Computed values

C [Fd-3m, #227], beryllium substitutional, charge 0, spin 1, about Cs symmetry, nucleus: C with 3 C at 1.49 to 1.52 Å and 1 Be at 1.64 Å, 2.74 Å from the atom with the most spin | PBEsol on HSE06 geometries | isotropic ¹³C hyperfine coupling constant: 10.8 MHz | dipolar part of the ¹³C hyperfine interaction, (A∥ − A_iso)/2: 7.71 MHz | Voronoi spin population of the atom: 0.129 electrons
4H-SiC, beryllium at the carbon position, 4H polytype, charge +3, spin 1/2, on the quasi-cubic site of C, about C1 symmetry, nucleus: C with 1 Be at 1.83 Å and 4 Si at 1.89 to 1.95 Å, 4.94 Å from the atom with the most spin | DFT-HSE06 | isotropic ¹³C hyperfine coupling constant: 35.7 MHz | dipolar part of the ¹³C hyperfine interaction, (A∥ − A_iso)/2: 6.60 MHz | Voronoi spin population of the atom: 0.068 electrons | site-projected net spin of s character (PAW sphere): 0.006 electrons | Np↑ − Np↓ in the atom's PAW sphere: 0.033 electrons